Calculated properties

Within HSE06, a substitutional F impurity at the O site next to a substitutional Si impurity at the Hf site in HZO (HfZrO<sub>4</sub>) in Pc, No. 7 (polar orthorhombic phase, Hf and Zr in alternate (001) planes, charge 0, spin 1/2, on the O site with 2 Hf and 1 Zr at a mean 2.11 Å, about C1 symmetry, nucleus: Si with 3 O at 1.68 to 1.72 Å, part of the defect and with the most spin) (remark: this charge is never the stable one; the isotropic part lacks core polarization) is found to have a ²⁹Si HFC A<sub>xx</sub> (principal value of smallest magnitude) of -1588 MHz, a ²⁹Si principal hyperfine coupling constant (intermediate in magnitude) of -1591 MHz and a ²⁹Si HF tensor principal value A<sub>ii</sub> (largest in magnitude) of -1764 MHz.
Within r2SCAN, cubic gallium antimonide (GaSb) in F-43m, No. 216 (under a constant hydrostatic pressure of 8 GPa, in shear on (111) along [11-2], other stresses relaxed, stress and strain counted from the hydrostatic state) is found to have an enthalpy of deformation (1.4% strain in shear) of 0.5 meV per atom, an enthalpy of deformation (3.5% strain in shear) of 2.8 meV per atom, an enthalpy of deformation (7% strain in shear) of 10.9 meV per atom, an enthalpy of deformation (10.5% strain in shear) of 23.3 meV per atom, an enthalpy of deformation (14% strain in shear) of 39.0 meV per atom and an enthalpy of deformation (17.5% strain in shear) of 56.9 meV per atom.
Within optB88-vdW//rev-vdW-DF2, the reaction Co(CH2CHCH2)(CO)3* → Co(CH2CHCH)(CO)3* + H* on Co(0001) (remark: this method puts whole depositions too far uphill; a ligand is bound by another atom than usual) is found to have a reaction energy relative to isolated adsorbed species, without coadsorbate interactions of -0.27 eV.
A surface Hf atom (bonded to 7 O; 1.5 Å below the adsorbate-free surface's top heavy atom) beside reacted Ta(NtBu)(NEt2)3 (turned into C16H40N4Ta (with H from the slab, on O)) on hydroxylated m-HfO<sub>2</sub>(-111) slab with 2.3 singly coordinated and 2.3 bridge-bonded OH groups per nm² of surface (coverage 0.57 per nm²) was studied in PBEsol ΔSCF on r2SCAN+rVV10 geometries (remark: its lab check passed, but had no case like this; its calibration, in a metal, may not carry over; other products may be lower; less sure for a transition metal in a compound), where its Hf 4f7/2 BE (vs. E<sub>vac</sub> of the adsorbate-free surface, one-point calibration to experiment) equals 20.76 eV.
AlAs (F-43m) with O on 3.12% of the As sites (6.8×10²⁰ cm⁻³) (periodic array of neutral dopants, at the undoped r2SCAN lattice, site symmetry 3m, no spin-orbit coupling) was studied in HSE06 on r2SCAN geometries (remark: not checked against measurements), where its doping-induced valence band edge shift (aligned at the host cores) equals -0.030 eV, its Bloch spectral weight of the VB edge equals 89 %, its O character of the VBM equals 0.5 %, its E<sub>v</sub>(minority spin) − E<sub>v</sub>(majority spin) equals 0.013 eV, its doping-induced conduction band edge shift (aligned at the host cores) equals 0.058 eV and its conduction-band-edge spectral weight after doping equals 89 %.
A substitutional Ti impurity at the Cd site in cubic cadmium telluride (net spin 1 μB at charge +1 and 2 μB at charge 0) was studied in r2SCAN (remark: such energies were too low in their lab check), where its E<sub>em</sub>^vert (e⁻ capture, initial q = +1) equals 0.30 eV, its vertical absorption energy for exciting an electron from the defect at charge 0 to the conduction band equals 0.71 eV, its vertical emission energy for radiative capture of a hole by the defect in charge state 0 equals 0.46 eV and its vertical excitation energy from the VBM to the defect level, initial charge state +1 equals 0.88 eV.
Ga on Zn's site next to Li on Zn's site in wurtzite ZnO in P63mc (in its lowest form at each charge) was studied in HSE06 (remark: not checked against measurements), where its change in defect formation energy at -1.5% volumetric strain under hydrostatic deformation, charge state 0 equals -56 meV, its change in defect formation energy at +1.5% volumetric strain under hydrostatic deformation, charge state 0 equals 46 meV, its formation energy at -2% (001) biaxial strain relative to the unstrained crystal, q = 0 equals -82 meV, its formation energy at +2% (001) biaxial strain relative to the unstrained crystal, q = 0 equals 63 meV, its strain-induced shift in formation energy for the lowest-energy defect orientation, uniaxial stress along [100], -1% strain, q = 0 equals -11 meV and its strain-induced shift in formation energy for the lowest-energy defect orientation, uniaxial stress along [100], +1% strain, q = 0 equals 10 meV.
A C atom (in C3H9Si; bonded to 3 H and Si; one of 3 alike) of reacted SiMe3(NMe2) (split into C3H9Si (on O) and C3H9N (with CH3 from the slab, with no bond to the surface)) on α-cristobalite SiO<sub>2</sub>(101) with a surface OCH<sub>3</sub> density of 4.9 nm⁻² (coverage 0.61 per nm²) was studied in r2SCAN on r2SCAN+rVV10 geometries (remark: other products may be lower), where its ground-state Bader charge of C equals -0.66 e, its Bader charge on C in the core-hole state, including the charge of the hole equals -1.40 e, its extra electrons in the adsorbate's Bader volumes with the core hole relative to the ground state (overestimate of charge transfer) equals 0.08 and its initial-state C 1s CLS range over like atoms (max − min) equals 0.26 eV.
thermal ALD of HfN on Hf/N-terminated HfN(100) from Hf(N(CH3)2)3Cp, then H2, then NH3 (doses: 10 Pa for 2 s then 100 Pa for 10 s then 100 Pa for 10 s, with 5 s purges) was studied in a mean-field microkinetic model on RPBE//rev-vdW-DF2 (worse than guessing on published processes) (remark: this model missed its lab check; the model lacks some of a nitride's states, so a lack of growth may be false; growth from the precursor alone may be false; the model has no sink for the precursor's carbon, so any that stays limits growth; saturation is unsure, as dense layers rebuild the surface; no growth of HfN; that may be false, as this functional puts deposition too far uphill), where its net per-cycle Hf growth at 100 °C equals 0.00 atoms/nm², its net per-cycle N growth at 100 °C equals 0.00 atoms/nm², its net per-cycle Hf growth at 200 °C equals 0.00 atoms/nm², its net per-cycle N growth at 200 °C equals 0.00 atoms/nm², its net per-cycle Hf growth at 300 °C equals 0.00 atoms/nm² and its net per-cycle N growth at 300 °C equals 0.00 atoms/nm².
Within PBEsol, the band of the rock of CH3 bonded to N (mixed with the antisymmetric N-C stretch of CH3 bonded to N; the 4th highest in wavenumber of 4 such; one mode per cell) at the reacting site after the step SiMe3(NMe2) → SiMe3* + NMe2* on adsorbate-free Ge(100) with tilted dimers in a p(2×2) arrangement (1.3 nm² cell) (remark: not checked against measurements; the product may have lower forms; rough, from few k-points) is found to have an infrared band strength per cell, summed over the two in-plane axes of 8.5 km/mol.
The band of the C-C stretch of CH bonded to two C and Co (mixed with the bend of CH bonded to two C and Co; the higher in wavenumber of 2 such; 2 modes per cell) at the reacting site after the step CoCp(CO)2 → Co(C5H5)(CO)* + CO* on bare Ir(111) surface (1.0 nm² cell) was studied in PBEsol (remark: the product may have lower forms), where its d<sub>avg</sub> of the bonds involved in the stretching mode equals 1.428 Å.
Within rev-vdW-DF2, Co/Si-terminated CoSi(100) with F in a subsurface interstitial position (the most weakly bound atom of an adsorbed layer of 5.1 F atoms/nm² (4 per cell), with the others left on the surface, most stable site up to 2.15 Å deep) is found to have a signed vertical distance of F above the clean slab's top atoms of -1.17 Å, a nearest F–Si separation of 1.83 Å, a nearest F–Co separation of 1.94 Å, a distance between F and its nearest F neighbour in the adsorbed layer of 4.00 Å and a net charge on fluorine (Bader partitioning) of -0.86 e.
Within rev-vdW-DF2, an ordered monolayer of the thiol C18H38S (R-SH → RS* + H*, R = octadecyl, H* on a surface anion) on pristine (010) surface of β-Ga<sub>2</sub>O<sub>3</sub> (2.91 molecules per nm², 2 per cell) (remark: this kind of calculation missed its lab check; such changes were mostly too negative) is found to have a surface-dipole contribution to the work function change on coating (vacuum-level step, no band bending) of -1.07 eV.
α-Ga<sub>2</sub>O<sub>3</sub>:Cl (R-3c) with Cl_O on 2.08% of O sites, 1.3×10²¹ cm⁻³ (periodic array of neutral dopants, at the undoped r2SCAN lattice, no spin-orbit coupling) was studied in TASK on r2SCAN geometries (remark: not checked against measurements), where its doped-to-undoped band velocity ratio at the Fermi surface, corrected for supercell band folding equals 0.99, its unfolded spectral weight at the Fermi level equals 98 %, its Cl-projected weight of the band at E<sub>F</sub> equals 1.0 % and its replaced-atom character of the undoped band at the Fermi surface equals 1.0 %.
Within r2SCAN on HSE06 geometries, a substitutional B impurity at the Ga site next to a substitutional Fe impurity at the Ga site in alpha-gallium nitride (charge -1, spin 2, about C1 symmetry, nucleus: Ga with 4 N at 1.92 to 1.96 Å, 3.18 Å from the atom with the most spin) (remark: the isotropic part lacks core polarization; in a test radical the isotropic part was over 25% off the all-electron value) is found to have a ⁶⁹Ga isotropic hyperfine coupling of 11.0 MHz and a ⁶⁹Ga anisotropic hyperfine parameter b (A∥ = a + 2b) of 0.75 MHz.
An ordered monolayer of the alcohol C10H5F17O (R-OH → RO* + ½ H2, R = 1H,1H,2H,2H-perfluorodecyl) on pristine Ru(0001) (2.27 molecules per nm², 1 per cell) was studied in optB88-vdW on rev-vdW-DF2 geometries (remark: not checked against measurements), where its monolayer formation energy per molecule from the uncoated substrate and the vapor (negative values favorable) equals -1.74 eV.